Computed values

Nb₂CrMn (#225) | PET-OMat-S (machine-learned potential) | lowest zone-center optical phonon frequency (negative if imaginary) 228.6 cm-1
NbMoAl6 (C2/m) | GGA-PBEsol | mean atomic volume 15.3 Å³ per atom
Pb2CdSnTe4 (R3m), (11-20) surface, 4.5 Å film | HSE06 hybrid DFT | specific surface energy 0.11 J m-2
ZrNi₂Si₂ (#139), Y_Zr, site fraction 1/5 | DFT-LDA | electronic density of states near the Fermi level (within about 0.4 eV) 0.606 states/eV per atom
Fe₆Co₂N (#139), (101) face, 12.3 Å thick layer | r2SCAN meta-GGA | specific surface energy 2.43 J m-2
Hf₂RuSi₂ (#127), (100) face, 12.5 Å thick layer | MACE-MPA-0 (machine-learned potential) | specific surface energy 2.20 J m-2
Sc₂RhZn (#225), (110) face, 4.6 Å thick layer | WC (remark: doubtful: it includes the strain energy of another functional's geometry) | specific surface energy 1.41 J m-2
Ag₂CdSiSeTe₃ (#8), (010) face, 4.4 Å thick layer | HISS+SOC | calculated Eg^dir 2.803 eV